Calculated properties

1. a-InGaZnO4 (low density, 5.24 g/cc), In atom (neighbours O at 2.12, 2.14, 2.16, 2.18, 2.26 and 2.42 Å; nearest metal In at 3.16 Å; 4.45 Å from the defect) at an O vacancy (charge +1; the missing O was bonded to 1 In, 1 Ga and 1 Zn; nearest metals In at 1.8 Å, Zn at 2.1 Å, Ga at 2.8 Å, In at 3.0 Å and Ga at 3.3 Å): r2SCAN (remark: a learned potential made the glass; this form is never the stable one in HSE06) s-orbital spin population in the atom's PAW sphere 0.003 electrons, α minus β p-electron population in the atom's PAW sphere 0.000 electrons, d-orbital spin population in the atom's PAW sphere 0.000 electrons
2. amorphous Ga-Zn oxide (Ga:Zn = 1:1), Zn atom (neighbours O at 2.02, 2.02, 2.08, 2.10 and 2.12 Å; nearest metal Ga at 2.90 Å; 4.94 Å from the defect) at an O vacancy (charge +1; the missing O was bonded to 2 Ga and 1 Zn; nearest metals Ga at 1.6 Å, Ga at 1.8 Å, Zn at 2.5 Å, Ga at 3.0 Å and Zn at 3.3 Å): r2SCAN (remark: a learned potential made the glass; this form is never the stable one in HSE06) s-orbital spin population in the atom's PAW sphere 0.002 electrons, α minus β p-electron population in the atom's PAW sphere 0.002 electrons, d-orbital spin population in the atom's PAW sphere 0.004 electrons
3. a-InGaZnO (In:Ga:Zn = 1:2:1), H atom (neighbours Ga at 1.71 Å (which has 3 O); nearest O at 2.25 and 2.35 Å) with the most spin in its sphere at interstitial H (charge 0; as H on metal; nearest metals Ga at 1.7 Å, Ga at 2.7 Å, In at 2.9 Å, Ga at 3.0 Å and Ga at 3.1 Å): r2SCAN (remark: a learned potential made the glass; this form is never the stable one in HSE06) s-orbital spin population in the atom's PAW sphere 0.245 electrons
4. amorphous Ga-Zn mixed oxide with a molar Ga-to-Zn ratio of 2:1, O atom (neighbours Ga at 1.86 Å (which has 4 O), Zn at 1.97 Å (4 O), Zn at 2.09 Å (5 O); H at 2.10 Å; 2.09 Å from the defect) at an O vacancy holding two H (charge +1; as two H on metals; the missing O was bonded to 2 Ga and 2 Zn; nearest metals Ga at 2.2 Å, Zn at 2.4 Å, Ga at 2.4 Å, Zn at 2.6 Å and Ga at 3.6 Å): r2SCAN (remark: a learned potential made the glass; this form is never the stable one in HSE06) s-orbital spin population in the atom's PAW sphere 0.006 electrons, α minus β p-electron population in the atom's PAW sphere 0.149 electrons
5. a-InGaZnO (In:Ga:Zn = 1:3:2), O atom (neighbours Ga at 1.85 Å (which has 4 O), Zn at 2.07 Å (5 O), In at 2.09 Å (5 O); 2.71 Å from the defect) at an O vacancy (charge +1; the missing O was bonded to 2 In, 1 Ga and 1 Zn; nearest metals In at 2.1 Å, Zn at 2.2 Å, In at 2.4 Å, Ga at 3.0 Å and Zn at 3.1 Å): LAK on r2SCAN geometries (remark: a learned potential made the glass; this form is never the stable one in HSE06) s-orbital spin population in the atom's PAW sphere 0.009 electrons, α minus β p-electron population in the atom's PAW sphere 0.047 electrons
6. amorphous In-Zn mixed oxide with a molar In-to-Zn ratio of 2:1, H atom (neighbours Zn at 1.70 Å (which has 4 O), Zn at 1.82 Å (4 O), In at 2.33 Å (4 O); nearest O at 2.59 and 2.76 Å) at an O vacancy holding one H (charge 0; as H on metal; the missing O was bonded to 2 In and 1 Zn; nearest metals In at 2.0 Å, In at 2.0 Å, Zn at 3.0 Å, Zn at 3.3 Å and In at 3.7 Å): r2SCAN (remark: a learned potential made the glass; it may ionize in a larger cell; this form is never the stable one in HSE06) s-orbital spin population in the atom's PAW sphere 0.012 electrons
7. a-InGaZnO (In:Ga:Zn = 5:1:3), In atom (neighbours O at 2.06, 2.09, 2.13, 2.19 and 2.34 Å; nearest metal Zn at 3.13 Å; 4.54 Å from the defect) at an O vacancy (charge +1; the missing O was bonded to 2 In and 2 Zn; nearest metals Zn at 2.0 Å, Zn at 2.0 Å, In at 2.5 Å, In at 2.7 Å and Zn at 2.8 Å): LAK on r2SCAN geometries (remark: a learned potential made the glass; it may ionize in a larger cell; this form is never the stable one in HSE06) s-orbital spin population in the atom's PAW sphere 0.004 electrons, α minus β p-electron population in the atom's PAW sphere 0.001 electrons, d-orbital spin population in the atom's PAW sphere 0.001 electrons
8. amorphous In-Ga-Zn oxide (In:Ga:Zn = 3:1:1), In atom (neighbours O at 2.06, 2.10, 2.11, 2.12 and 2.24 Å; nearest metal In at 3.19 Å; 2.28 Å from the defect) at an O vacancy (charge +1; the missing O was bonded to 4 In; nearest metals In at 2.2 Å, In at 2.2 Å, In at 2.3 Å, In at 2.3 Å and Ga at 3.8 Å): HSE06 on r2SCAN geometries (remark: a learned potential made the glass; it may ionize in a larger cell; this form is never the stable one in HSE06) s-orbital spin population in the atom's PAW sphere 0.003 electrons, α minus β p-electron population in the atom's PAW sphere 0.001 electrons, d-orbital spin population in the atom's PAW sphere 0.002 electrons
9. amorphous In-Ga mixed oxide with a molar In-to-Ga ratio of 1:5, O atom (neighbours Ga at 1.87 Å (which has 4 O), Ga at 2.00 Å (4 O), In at 2.32 Å (6 O), In at 2.39 Å (5 O); 2.94 Å from the defect) at an O vacancy (charge +1; the missing O was bonded to 1 In and 2 Ga; nearest metals In at 2.0 Å, Ga at 2.0 Å, Ga at 3.1 Å, Ga at 3.1 Å and Ga at 3.5 Å): LAK on r2SCAN geometries (remark: a learned potential made the glass; this form is never the stable one in HSE06) s-orbital spin population in the atom's PAW sphere 0.010 electrons, α minus β p-electron population in the atom's PAW sphere 0.054 electrons
10. amorphous Ga2O3, O atom (neighbours Ga at 1.82 Å (which has 3 O), Ga at 1.88 Å (4 O), Ga at 2.09 Å (6 O); 3.05 Å from the defect) at interstitial H (charge 0; as a hydroxyl; nearest metals Ga at 2.1 Å, Ga at 2.4 Å, Ga at 2.6 Å, Ga at 2.9 Å and Ga at 3.4 Å): LAK on r2SCAN geometries (remark: a learned potential made the glass; this form is never the stable one in HSE06) s-orbital spin population in the atom's PAW sphere 0.008 electrons, α minus β p-electron population in the atom's PAW sphere 0.080 electrons
11. a-InGaZnO (In:Ga:Zn = 3:2:1), In atom (neighbours O at 2.04, 2.05, 2.12 and 2.34 Å; nearest metal Ga at 3.15 Å; 2.19 Å from the defect) at an O vacancy (charge +1; the missing O was bonded to 2 In and 2 Ga; nearest metals Ga at 1.8 Å, Ga at 1.9 Å, In at 2.2 Å, In at 2.4 Å and Ga at 3.5 Å): HSE06 on r2SCAN geometries (remark: a learned potential made the glass; this form is never the stable one in HSE06) s-orbital spin population in the atom's PAW sphere -0.001 electrons, α minus β p-electron population in the atom's PAW sphere 0.000 electrons, d-orbital spin population in the atom's PAW sphere 0.002 electrons
12. amorphous In-Zn oxide (In:Zn = 1:3), H atom (neighbours In at 1.83 Å (which has 4 O), Zn at 1.86 Å (3 O); nearest O at 2.56 and 2.76 Å) at an O vacancy holding two H (charge +1; as two H on metals; the missing O was bonded to 1 In and 3 Zn; nearest metals In at 1.9 Å, Zn at 2.1 Å, Zn at 2.2 Å, Zn at 2.4 Å and In at 3.3 Å): r2SCAN (remark: a learned potential made the glass; the structure isn't a minimum in HSE06; this form is never the stable one in HSE06) s-orbital spin population in the atom's PAW sphere 0.002 electrons
13. a-InGaZnO (In:Ga:Zn = 1:3:6), Zn atom (neighbours O at 1.97, 1.97, 1.99 and 2.08 Å; nearest metal Zn at 3.09 Å; 4.59 Å from the defect) at an O vacancy (charge +1; the missing O was bonded to 2 Ga and 2 Zn; nearest metals Ga at 1.9 Å, Zn at 2.4 Å, Zn at 2.4 Å, Ga at 2.7 Å and Ga at 3.5 Å): r2SCAN (remark: a learned potential made the glass; this form is never the stable one in HSE06) s-orbital spin population in the atom's PAW sphere 0.002 electrons, α minus β p-electron population in the atom's PAW sphere 0.001 electrons, d-orbital spin population in the atom's PAW sphere 0.002 electrons
14. amorphous In-Ga mixed oxide with a molar In-to-Ga ratio of 2:1, In atom (neighbours O at 2.08, 2.17, 2.20 and 2.21 Å; nearest metal In at 3.11 Å; 1.81 Å from the defect) with the most spin in its sphere at an O vacancy (charge +1; the missing O was bonded to 2 In and 2 Ga; nearest metals In at 1.8 Å, Ga at 2.0 Å, In at 2.3 Å, Ga at 2.8 Å and Ga at 3.4 Å): LAK on r2SCAN geometries (remark: a learned potential made the glass; it may ionize in a larger cell; this form is never the stable one in HSE06) s-orbital spin population in the atom's PAW sphere 0.101 electrons, α minus β p-electron population in the atom's PAW sphere 0.075 electrons, d-orbital spin population in the atom's PAW sphere 0.001 electrons
15. a-InGaZnO (In:Ga:Zn = 1:4:1), In atom (neighbours O at 2.13, 2.14, 2.15 and 2.20 Å; nearest metal Ga at 3.12 Å; 1.36 Å from the defect) at an O vacancy (charge +1; the missing O was bonded to 1 In and 2 Ga; nearest metals In at 1.4 Å, Ga at 1.8 Å, Ga at 3.2 Å, Ga at 3.3 Å and Ga at 3.4 Å): LAK on r2SCAN geometries (remark: a learned potential made the glass; this form is never the stable one in HSE06) s-orbital spin population in the atom's PAW sphere 0.066 electrons, α minus β p-electron population in the atom's PAW sphere 0.056 electrons, d-orbital spin population in the atom's PAW sphere 0.010 electrons
16. amorphous In-Zn oxide (In:Zn = 1:1), Zn atom (neighbours O at 1.95, 1.97, 1.98 and 2.03 Å; H at 1.74 Å; nearest metal Zn at 2.92 Å; 1.74 Å from the defect) at interstitial H (charge 0; as H on metal; nearest metals Zn at 1.7 Å, Zn at 1.8 Å, In at 3.0 Å, In at 3.1 Å and Zn at 3.2 Å): r2SCAN (remark: a learned potential made the glass; the structure isn't a minimum in HSE06; this form is never the stable one in HSE06) s-orbital spin population in the atom's PAW sphere -0.013 electrons, α minus β p-electron population in the atom's PAW sphere -0.010 electrons, d-orbital spin population in the atom's PAW sphere 0.087 electrons
17. amorphous In-Ga-Zn oxide (In:Ga:Zn = 1:1:4), Zn atom (neighbours O at 1.94, 1.99 and 2.09 Å; H at 1.80 and 1.95 Å; nearest metal Zn at 2.96 Å; 1.8 Å from the defect) at an O vacancy holding two H (charge +1; as two H on metals; the missing O was bonded to 2 In and 2 Zn; nearest metals Zn at 2.0 Å, In at 2.0 Å, Zn at 2.2 Å, In at 2.9 Å and Ga at 3.0 Å): HSE06 on r2SCAN geometries (remark: a learned potential made the glass; the structure isn't a minimum in HSE06; this form is never the stable one in HSE06) s-orbital spin population in the atom's PAW sphere -0.008 electrons, α minus β p-electron population in the atom's PAW sphere 0.000 electrons, d-orbital spin population in the atom's PAW sphere 0.046 electrons
18. a-InGaZnO (In:Ga:Zn = 2:1:2), Zn atom (neighbours O at 1.98, 2.01, 2.06 and 2.11 Å; nearest metal In at 2.97 Å; 2.02 Å from the defect) at an O vacancy (charge +1; the missing O was bonded to 2 Ga and 1 Zn; nearest metals Ga at 1.7 Å, Zn at 2.0 Å, Ga at 2.3 Å, Zn at 3.0 Å and In at 3.1 Å): LAK on r2SCAN geometries (remark: a learned potential made the glass; it may ionize in a larger cell; this form is never the stable one in HSE06) s-orbital spin population in the atom's PAW sphere 0.004 electrons, α minus β p-electron population in the atom's PAW sphere 0.010 electrons, d-orbital spin population in the atom's PAW sphere 0.012 electrons
19. amorphous Ga-Zn mixed oxide with a molar Ga-to-Zn ratio of 1:2, Zn atom (neighbours O at 1.96, 2.08 and 2.08 Å; nearest metal Zn at 2.75 Å; 1.72 Å from the defect) with the most spin in its sphere at an O vacancy (charge +1; the missing O was bonded to 1 Ga and 2 Zn; nearest metals Zn at 1.7 Å, Ga at 1.9 Å, Zn at 2.5 Å, Zn at 3.4 Å and Zn at 3.4 Å): r2SCAN (remark: a learned potential made the glass; this form is never the stable one in HSE06) s-orbital spin population in the atom's PAW sphere 0.075 electrons, α minus β p-electron population in the atom's PAW sphere 0.058 electrons, d-orbital spin population in the atom's PAW sphere -0.005 electrons
20. amorphous Ga-Zn mixed oxide with a molar Ga-to-Zn ratio of 1:5, Zn atom (neighbours O at 1.89 and 1.97 Å; H at 1.58 Å; nearest metal Zn at 3.16 Å; 1.58 Å from the defect) at an O vacancy holding one H (charge 0; as H on metal; the missing O was bonded to 1 Ga and 3 Zn; nearest metals Ga at 1.7 Å, Zn at 2.1 Å, Zn at 2.1 Å, Zn at 2.5 Å and Ga at 3.2 Å): LAK on r2SCAN geometries (remark: a learned potential made the glass; this form is never the stable one in HSE06) s-orbital spin population in the atom's PAW sphere -0.004 electrons, α minus β p-electron population in the atom's PAW sphere 0.010 electrons, d-orbital spin population in the atom's PAW sphere 0.011 electrons
21. amorphous In-Ga mixed oxide with a molar In-to-Ga ratio of 1:2, O atom (neighbours Ga at 1.86 Å (which has 4 O), Ga at 1.91 Å (4 O), Ga at 2.04 Å (4 O); 2.67 Å from the defect) at an O vacancy holding one H (charge 0; as H on metal; the missing O was bonded to 2 In and 1 Ga; nearest metals In at 1.8 Å, Ga at 1.9 Å, In at 2.4 Å, Ga at 3.2 Å and Ga at 3.3 Å): LAK on r2SCAN geometries (remark: a learned potential made the glass; it may ionize in a larger cell; this form is never the stable one in HSE06) s-orbital spin population in the atom's PAW sphere 0.006 electrons, α minus β p-electron population in the atom's PAW sphere 0.037 electrons
22. a-InGaZnO (In:Ga:Zn = 2:1:1), O atom (neighbours Ga at 1.87 Å (which has 4 O), Zn at 1.96 Å (4 O), In at 2.20 Å (5 O); H at 2.24 Å; 2.24 Å from the defect) at an O vacancy holding two H (charge +1; as two H on metals; the missing O was bonded to 1 In, 1 Ga and 1 Zn; nearest metals Zn at 1.7 Å, Ga at 2.0 Å, In at 2.3 Å, Ga at 2.8 Å and Zn at 3.6 Å): HSE06 on r2SCAN geometries (remark: a learned potential made the glass; the structure isn't a minimum in HSE06; this form is never the stable one in HSE06) s-orbital spin population in the atom's PAW sphere 0.003 electrons, α minus β p-electron population in the atom's PAW sphere 0.092 electrons
23. amorphous In-Zn mixed oxide with a molar In-to-Zn ratio of 5:1, O atom (neighbours Zn at 1.96 Å (which has 4 O), In at 2.14 Å (5 O), In at 2.20 Å (5 O), In at 2.30 Å (4 O); 4.06 Å from the defect) at an O vacancy (charge +1; the missing O was bonded to 3 In; nearest metals In at 2.3 Å, In at 2.4 Å, In at 2.8 Å, In at 3.0 Å and In at 3.2 Å): r2SCAN (remark: a learned potential made the glass; it may ionize in a larger cell; this form is never the stable one in HSE06) s-orbital spin population in the atom's PAW sphere 0.007 electrons, α minus β p-electron population in the atom's PAW sphere 0.036 electrons
24. a-InGaZnO (In:Ga:Zn = 2:3:1), In atom (neighbours O at 2.06, 2.17, 2.18, 2.27, 2.30 and 2.45 Å; nearest metal Zn at 2.99 Å; 5.89 Å from the defect) at an O vacancy (charge +1; the missing O was bonded to 2 In and 1 Ga; nearest metals In at 2.3 Å, In at 2.4 Å, Ga at 2.9 Å, In at 3.0 Å and Zn at 3.4 Å): HSE06 on r2SCAN geometries (remark: a learned potential made the glass; it may ionize in a larger cell; this form is never the stable one in HSE06) s-orbital spin population in the atom's PAW sphere 0.006 electrons, α minus β p-electron population in the atom's PAW sphere 0.001 electrons, d-orbital spin population in the atom's PAW sphere 0.000 electrons
25. a-InGaZnO (In:Ga:Zn = 2:1:3), In atom (neighbours O at 2.12, 2.13, 2.17 and 2.26 Å; nearest metal In at 3.16 Å; 2.06 Å from the defect) with the most spin in its sphere at an O vacancy (charge +1; the missing O was bonded to 2 In and 1 Zn; nearest metals In at 2.1 Å, In at 2.3 Å, Zn at 2.3 Å, In at 3.0 Å and In at 3.2 Å): LAK on r2SCAN geometries (remark: a learned potential made the glass; this form is never the stable one in HSE06) s-orbital spin population in the atom's PAW sphere 0.114 electrons, α minus β p-electron population in the atom's PAW sphere 0.081 electrons, d-orbital spin population in the atom's PAW sphere 0.004 electrons
26. amorphous Ga-Zn oxide (Ga:Zn = 5:1), Ga atom (neighbours O at 1.82, 1.90, 1.91 and 1.92 Å; nearest metal Ga at 3.04 Å; 1.59 Å from the defect) at an O vacancy (charge +1; the missing O was bonded to 3 Ga; nearest metals Ga at 1.6 Å, Ga at 2.0 Å, Ga at 2.1 Å, Zn at 3.1 Å and Ga at 3.1 Å): r2SCAN (remark: a learned potential made the glass; this form is never the stable one in HSE06) s-orbital spin population in the atom's PAW sphere 0.007 electrons, α minus β p-electron population in the atom's PAW sphere 0.008 electrons, d-orbital spin population in the atom's PAW sphere 0.006 electrons